Computed values

Ga5PtW2 (space group P4/mmm) | PW91 (remark: doubtful: it includes the strain energy of another functional's geometry) | energy of formation: 0.2 eV/atom
ordered GaTe0.25Se0.5S0.25 (space group P3m1) | MACE-MPA-0+D3(BJ) (machine-learned potential) | bulk modulus: 33 GPa
ordered GaP0.5As0.5 (space group P3m1), (0001) biaxial strain, ε∥ = +2.4%, ε⊥ = 0 | DFT (PBE) | calculated band gap: 0.6 eV; vs expt.: unstrained GaP0.5As0.5 (alloy, F-43m): band gap = 2.05 eV
AgAu2CuNa12O8 (space group Amm2), under biaxial strain of -3% in the (001) plane | DFT (PBE) | mean electron mass: 1.08 m_e
AsFSn (space group F-43m), pressure: 3 GPa | DFT (PBEsol) | calculated band gap: 0.0 eV
ordered Ga0.5Al0.5P (space group P-4m2), (001) biaxial strain, ε∥ = +2%, ε⊥ = 0 | DFT (PBE) | energy relative to the unstrained cell: 8.881 meV/atom | mean in-plane stress, positive in tension: 3.353 GPa
ordered Sn0.125Si0.375Ge0.5 (space group P-4m2), uniaxially strained by -1.6% along [001] | PET-MAD-S 1.6 (machine-learned potential) | lowest optical phonon at the zone centre (negative if imaginary): 59.44 cm⁻¹
CGe4Sn2Zr3 (space group Imm2) | r2SCAN meta-GGA | volume: 26 Å³/atom